Simulation summary

Within GGA-PBEsol, L12 NbZn$_{3}$ is found to have a density of states within about 0.2 eV of the Fermi energy of 0.340 states/eV per atom, a Fermi-surface average of v$_{F}$ of 5.555 10⁵ m/s, a G$_{H}$ of 80.89 GPa, an aggregate Young's modulus Y (VRH) of 203.3 GPa, a C$_{11}$ of 217.2 GPa and a C$_{12}$ of 100.2 GPa.

Co$_{4}$HfVSi$_{4}$ (No. 65) was studied in RPBE, where its density of states within about 0.2 eV of the Fermi energy equals 0.643 states/eV per atom, its spin polarisation in the vicinity of the Fermi level equals 20.42 % and its largest local spin magnetic moment μ$_{spin}$ equals 1.729 μ_B.

VPtTe$_{4}$ (No. 10) was studied in PBE+D3(BJ), where its density of states within about 0.2 eV of the Fermi energy equals 0.586 states/eV per atom, its spin polarisation in the vicinity of the Fermi level equals 45.49 % and its largest local spin magnetic moment μ$_{spin}$ equals 1.612 μ_B.

Within r2SCAN+rVV10, SrCu$_{2}$Ga (No. 166) is found to have a density of states within about 0.2 eV of the Fermi energy of 0.450 states/eV per atom and a Fermi-surface average of v$_{F}$ of 6.549 10⁵ m/s.